DFT results

rutile TiO2 codoped with 1 Be_Ti and 2 Sb_Ti per 8 f.u., lowest-energy configuration found, relaxed to zero stress, space group P1, parent rutile axes with a ≤ b; r²SCAN+rVV10 (remark: not checked against measurements; the rutile cell is partly reconstructed; undoped rutile TiO2 comes out much too soft; includes local shifts around the defects); mean Ti polar displacement along the a axis 0.066 Å; average polar displacement of Ti along b 0.051 Å; average polar displacement of Ti along c 0.058 Å